Calculated properties

[DFT (r2SCAN)] Ru (P63/mmc), in shear on (10-11) along [-12-10], other stresses relaxed (remark: past the first instability in r2SCAN): interatomic distance of the Ru-Ru neighbours stretched most by the load at 14% strain in shear = 2.887 Å, interatomic distance of the Ru-Ru neighbours stretched most by the load at 17.5% strain in shear = 2.946 Å, interatomic distance of the Ru-Ru neighbours stretched most by the load at 18.8% strain in shear = 2.973 Å, interatomic distance of the Ru-Ru neighbours stretched most by the load at 21% strain in shear = 3.023 Å, interatomic distance of the Ru-Ru neighbours stretched most by the load at 24.5% strain in shear = 3.289 Å